Simulation summary

[DFT-HSE06] orthorhombic Zn5Te4S (Imm2, #44), Li_Zn, site 2a at 0 0 0: acceptor level (−/0) above E_v = 0.05 eV, acceptor level (−/0) below E_c = 1.92 eV
[DFT-HSE06] orthorhombic hafnium oxide (Pca21, #29), Sr_Hf–Ti_Hf center (remark: the host may rearrange around Sr_Hf–Ti_Hf(+2); the host may rearrange around Sr_Hf–Ti_Hf(+1)): double donor level (+/2+) above E_v = 0.51 eV, double donor level (+/2+) below E_c = 5.58 eV
[r2SCAN+rVV10 with HSE06 band edges] rhombohedral CdGaSbS (R3m, #160), Ga_Cd (remark: further charges may be stable): transition level (−/+) above E_v = 0.87 eV, transition level (−/+) below E_c = 0.04 eV
[r2SCAN with HSE06 band edges] RbIn5S8 (C2/m), Mn on In's site, site 4i at 0.15 0 0.42: transition level (+/3+) above E_v = 0.62 eV, transition level (+/3+) below E_c = 1.71 eV, donor level (0/+) above E_v = 0.89 eV, donor level (0/+) below E_c = 1.45 eV, acceptor level (−/0) above E_v = 1.30 eV, acceptor level (−/0) below E_c = 1.03 eV
[r2SCAN with HSE06 band edges] CaMg(AsO4)F (C2/c), Li on Mg's site (remark: further charges may be stable): acceptor level (−/0) above E_v = 1.76 eV, acceptor level (−/0) below E_c = 4.55 eV
[r2SCAN with HSE06 band edges] monoclinic Mg2Pt3O8 (C2/m, #12), H_i: donor level (0/+) above E_v = 2.01 eV, donor level (0/+) below E_c = 1.03 eV, acceptor level (−/0) above E_v = 2.43 eV, acceptor level (−/0) below E_c = 0.61 eV
[r2SCAN+rVV10 with HSE06 band edges] La2CuGaSe5 (Cmc21), N on Se's site, site 4a at 0 0.29 0.03: acceptor level (−/0) above E_v = 0.61 eV, acceptor level (−/0) below E_c = 0.79 eV
[DFT-HSE06] Tm6UO12 (R-3), Mg on Tm's site (remark: 4f levels left out): transition level (−/+) above E_v = 1.18 eV, transition level (−/+) below E_c = 2.54 eV
[r2SCAN with HSE06 band edges] orthorhombic HgBeS2 (Pna21, #33), Eu_Hg: donor level (0/+) above E_v = 0.89 eV, donor level (0/+) below E_c = 1.69 eV
[r2SCAN with HSE06 band edges] monoclinic LaY3O6 (C2, #5), Mg_La, site 2a at 0 0 0: acceptor level (−/0) above E_v = 1.14 eV, acceptor level (−/0) below E_c = 4.05 eV
[PBE0] cubic yttrium oxide (Ia-3, #206), Ge_Y–N_O center (remark: Ge_Y–N_O(+5) may not be converged): transition level (4+/5+) above E_v = 0.68 eV
[DFT-HSE06] α-silicon nitride, C_i: transition level (2+/4+) above E_v = 0.09 eV, transition level (2+/4+) below E_c = 6.05 eV, double donor level (+/2+) above E_v = 1.56 eV, double donor level (+/2+) below E_c = 4.58 eV, donor level (0/+) above E_v = 1.90 eV, donor level (0/+) below E_c = 4.23 eV
[DFT-HSE06] Sr3WO6 (R-3), Nd on Sr's site (remark: further charges may be stable; 4f levels left out): donor level (0/+) above E_v = 4.07 eV, donor level (0/+) below E_c = 0.67 eV
[r2SCAN+rVV10 with HSE06 band edges] chalcopyrite CuGaTe2 (I-42d), interstitial Ga: donor level (0/+) above E_v = 1.24 eV, donor level (0/+) below E_c = 0.16 eV, acceptor level (−/0) above E_v = 1.38 eV, acceptor level (−/0) below E_c = 0.02 eV
[DFT-HSE06] Ca2Pt3O8 (R-3m), F on O's site, site 18h at 0.15 0.85 0.24: donor level (0/+) above E_v = 1.40 eV, donor level (0/+) below E_c = 1.51 eV, acceptor level (−/0) above E_v = 2.16 eV, acceptor level (−/0) below E_c = 0.75 eV
[r2SCAN+rVV10 with HSE06 band edges] cadmoselite (cadmium selenide), Hf_Cd (remark: further charges may be stable): double donor level (+/2+) above E_v = 1.52 eV, double donor level (+/2+) below E_c = 0.07 eV, donor level (0/+) above E_v = 1.57 eV, donor level (0/+) below E_c = 0.02 eV
[DD-RSH-CAM] tetragonal KAgO (I4/mmm, #139), H_i: donor level (0/+) above E_v = 3.37 eV, donor level (0/+) below E_c = 0.89 eV, acceptor level (−/0) above E_v = 3.59 eV, acceptor level (−/0) below E_c = 0.66 eV
[DFT-HSE06] tetragonal CsLiHgTe2 (I-4m2, #119), Mg_Li: donor level (0/+) above E_v = 1.49 eV, donor level (0/+) below E_c = 0.01 eV
[r2SCAN with HSE06 band edges] monoclinic LiCuCO3 (P21/c, #14), Cu_Li: donor level (0/+) above E_v = 1.11 eV, donor level (0/+) below E_c = 2.45 eV, transition level (2−/0) above E_v = 2.50 eV, transition level (2−/0) below E_c = 1.06 eV
[DFT-HSE06] triclinic Lu4Zr3O12 (P1, #1), Vac_O, site 1a at 0.57 0.12 0.46 (remark: further charges may be stable): double donor level (+/2+) above E_v = 3.84 eV, double donor level (+/2+) below E_c = 2.11 eV, donor level (0/+) above E_v = 4.21 eV, donor level (0/+) below E_c = 1.74 eV, acceptor level (−/0) above E_v = 5.14 eV, acceptor level (−/0) below E_c = 0.81 eV
[r2SCAN with HSE06 band edges] trigonal BiB2O4F (P32, #145), O_i: double donor level (+/2+) above E_v = 0.69 eV, double donor level (+/2+) below E_c = 5.26 eV, donor level (0/+) above E_v = 1.25 eV, donor level (0/+) below E_c = 4.70 eV, transition level (2−/0) above E_v = 3.16 eV, transition level (2−/0) below E_c = 2.79 eV
[DFT-r2SCAN] 4H-silicon carbide, S_C–N_i center: transition level (−/+) above E_v = 2.38 eV
[DFT-HSE06] monoclinic BeSiAsP (Cc, #9), Al_Be: donor level (0/+) above E_v = 1.67 eV, donor level (0/+) below E_c = 0.04 eV
[DD-RSH-CAM] cubic lanthanum zirconate (Fd-3m, #227), Vac_O, site 48f at 0.42 0.12 0.12 (remark: further charges may be stable): double acceptor level (2−/−) above E_v = 5.67 eV, double acceptor level (2−/−) below E_c = 1.06 eV